{"formula": "LaVF6", "sg": "No. 225", "xc": "r2SCAN+U", "ΘCW [K]": -1.1}
{"formula": "COS", "sg": "No. 160", "xc": "r2SCAN+rVV10 and r2SCAN", "electron polaron effective mass [mₑ]": 3.2}
{"formula": "Ni3Pt2Au", "sg": "No. 123", "xc": "r2SCAN", "electric field gradient Vzz at Pt [×10²¹ V/m²]": 4.62, "Pt quadrupolar asymmetry parameter ηQ": 0.00, "electric field gradient Vzz at Au [×10²¹ V/m²]": 6.63, "Au quadrupolar asymmetry parameter ηQ": 0.00, "absolute value of eQV_zz/h at the gold nucleus [MHz]": 87.7, "highest ν_NQR(Au) [MHz]": 43.8}
{"formula": "MgIn4", "sg": "No. 87", "xc": "r2SCAN", "energy above the convex hull [meV atom⁻¹]": 27}
{"formula": "LaAu4Sn12", "sg": "Im-3", "case": "197Au Mössbauer spectrum", "xc": "r2SCAN", "quadrupolar splitting for Au [mm/s]": 0.90, "electric field gradient Vzz at Au [×10²¹ V/m²]": 8.48, "Au quadrupolar asymmetry parameter ηQ": 0.00}
{"formula": "GeSiS4", "sg": "I-4", "xc": "r2SCAN", "rms vibrational amplitude of germanium in the c direction at 298 K [Å]": 0.094, "√⟨u_⊥c²⟩ of Ge at 298 K [Å]": 0.096, "rms vibrational amplitude of silicon in the c direction at 298 K [Å]": 0.092, "√⟨u_⊥c²⟩ of Si at 298 K [Å]": 0.096, "rms vibrational amplitude of sulfur in the c direction at 298 K [Å]": 0.119, "√⟨u_⊥c²⟩ of S at 298 K [Å]": 0.107}
{"formula": "BaPt2Au", "sg": "No. 166", "xc": "r2SCAN", "electric field gradient Vzz at Au [×10²¹ V/m²]": 38.6, "Au quadrupolar asymmetry parameter ηQ": 0.00, "absolute value of eQV_zz/h at the gold nucleus [MHz]": 510, "highest ν_NQR(Au) [MHz]": 255}
{"formula": "SrCuSbOSe2", "sg": "No. 11", "case": "vanadium-on-Cu substitution", "xc": "DD-RSH-CAM", "charge-state transition level (2+/+) referenced to the VBM [eV]": 0.93, "charge-state transition level (2+/+) under the CBM [eV]": 1.18, "charge-state transition level (+/-) referenced to the VBM [eV]": 1.65, "charge-state transition level (-/2-) referenced to the VBM [eV]": 1.87, "charge-state transition level (-/2-) under the CBM [eV]": 0.24}
{"formula": "melilite-type Ba2MgGe2O7", "case": "Al-on-Ge substitution", "xc": "r2SCAN with HSE06 band edges", "charge-state transition level (+/0) referenced to the VBM [eV]": 0.82}
{"formula": "alpha-La2W2O9", "case": "W self-interstitial", "xc": "r2SCAN with HSE06 band edges", "charge-state transition level (+/0) referenced to the VBM [eV]": 3.73, "charge-state transition level (+/0) under the CBM [eV]": 0.76}
{"formula": "AuTeBr8", "sg": "No. 2", "case": "197Au Mössbauer resonance", "xc": "r2SCAN+rVV10", "quadrupolar splitting for Au [mm/s]": 0.46, "electric field gradient Vzz at Au [×10²¹ V/m²]": 3.94, "Au quadrupolar asymmetry parameter ηQ": 0.75}
{"formula": "Pbca ZnAs(010) on P42/mnm NiF2(100)", "xc": "r2SCAN+rVV10 with HSE06 band edges", "band offset VBM(ZnAs) − VBM(NiF2) [eV]": 3.31, "band offset CBM(ZnAs) − CBM(NiF2) [eV]": -1.77}
{"formula": "CaCu5-type LaNi5", "case": "neutral La-site vacancy, La-rich", "xc": "r2SCAN", "remark": "ends as Ni on La's site, 4.9 Å from a vacancy of Ni", "ΔEf [eV]": 4.18}
{"formula": "Cr3Mn", "sg": "No. 123", "xc": "r2SCAN", "remark": "may be wrong, to judge by measurements", "magnetic Curie temperature [K]": 2770, "MFA critical temperature Tc [K]": 3850, "ΘCW [K]": -5500, "energy span of the magnon dispersion [meV]": 806, "spin-wave exchange stiffness D [meV Å²]": 9060, "exchange stiffness constant Aex [pJ/m]": 61}
{"formula": "Sn4GeTe4Se", "sg": "No. 160", "case": "electrons as charge carriers", "xc": "HSE06+SOC", "thermopower at 600 K for a doping level of 1e+21 cm⁻³ [μV/K]": -75}
{"formula": "wurtzite BeTe", "sg": "No. 186", "xc": "r2SCAN", "remark": "signs depend on the cell's orientation", "ionic contribution to the electro-optic coefficient r33 [pm/V]": 1.00, "ionic contribution to the electro-optic coefficient r13 [pm/V]": -0.30, "ionic contribution to the electro-optic coefficient r51 [pm/V]": -0.29}
{"formula": "Sr8AsN4", "sg": "No. 216", "xc": "r2SCAN+rVV10", "As 4s electron count per atom (filled states)": 1.8, "As 4s-band center vs. VBM (occupied states) [eV]": -9.25, "As 4p electron count per atom (filled states)": 4.9, "As 4p-band center vs. VBM (occupied states) [eV]": -1.14, "N 2p electron count per atom (filled states)": 4.8, "N 2p-band center vs. VBM (occupied states) [eV]": -0.97}
{"formula": "CoNi2Pt3", "sg": "No. 65", "xc": "r2SCAN+SOC", "magnetocrystalline anisotropy constant [MJ/m³]": 4.20, "anisotropy energy E_ani [meV per magnetic atom]": 0.69, "anisotropy field [T]": 14, "magnetic hardness parameter": 3.04, "BH_max limit [kJ/m³]": 113}
{"formula": "Fe4PtAl5", "sg": "No. 123", "xc": "r2SCAN", "electric field gradient Vzz at Pt [×10²¹ V/m²]": -9.07, "Pt quadrupolar asymmetry parameter ηQ": 0.00}
{"formula": "Ag3OsI2Br6", "sg": "No. 12", "case": "189Os Mössbauer resonance", "xc": "r2SCAN+rVV10", "electric quadrupole interaction parameter eQV_zz for osmium [mm/s]": -8.10, "electric field gradient Vzz at Os [×10²¹ V/m²]": -11.4, "Os quadrupolar asymmetry parameter ηQ": 0.08}
{"formula": "Ca3InN3", "sg": "No. 63", "xc": "r2SCAN", "electron polaron effective mass [mₑ]": 0.29, "polaron-renormalised hole mass [mₑ]": 0.93}
{"formula": "Ca2GeO4", "sg": "No. 62", "case": "Sb-on-Ge substitution", "xc": "DD-RSH-CAM", "zero-phonon line energy E_ZPL for capture of a hole by the defect with charge 0 [eV]": 5.26, "Franck-Condon shift dFC for capture of a hole by a center of charge 0 [eV]": 1.88, "average phonon energy for hole capture in charge state 0 [meV]": 60, "lower limit on the Huang–Rhys factor for hole capture by a center of charge 0": 31.5, "classical energy barrier for hole capture by multiphonon emission at charge 0 [eV]": 1.53, "peak emission energy Eem for hole capture at charge 0 (if radiative) [eV]": 3.39}
{"formula": "NbFeCoIr", "sg": "No. 47", "xc": "r2SCAN", "Co quadrupolar asymmetry parameter ηQ": 0.00, "electric field gradient Vzz at Ir [×10²¹ V/m²]": -8.22, "Ir quadrupolar asymmetry parameter ηQ": 0.41}
{"formula": "InAs(100) (F-43m)/ZnSnSb2(100) (I-42d) heterostructure, lattice match 3", "xc": "HSE06", "remark": "not checked against measurements", "band offset VBM(InAs) − VBM(ZnSnSb2) [eV]": -0.60, "band offset CBM(InAs) − CBM(ZnSnSb2) [eV]": -0.67}